First-principles data

Task: estimate the r²SCAN result for Pb substituting for Ge (next to 6 Pd and 3 Ti) in TiPdGe in P-62m (16.7% Pb) (remark: doubtful: the average over energy may be far from the value at the Fermi level itself, and can even change the other way).
Answer: DOS within ~0.4 eV of EF 0.597 states/eV per atom

Task: estimate the N12 result for MoRh7 in Fm-3m, no. 225.
Answer: DOS within ~0.4 eV of EF 1.221 states/eV per atom

Task: estimate the PBEsol result for a neutral vacancy on the Sn sublattice (V_Sn) (5-fold site) in Sr3Pd4Sn7 in P-1, no. 2 (28 atoms per supercell).
Answer: DOS within ~0.4 eV of EF 0.454 states/eV per atom

Q: What does HSE06 give for a Pb-on-In substitution (Pb_In) (6-fold site) in In5Se8 in I-4m2, no. 119 (on 1 of 10 sublattice sites) (remark: doubtful: the average over energy may be far from the value at the Fermi level itself, and can even change the other way)?
A: The DOS within ~0.4 eV of EF is 0.570 states/eV per atom.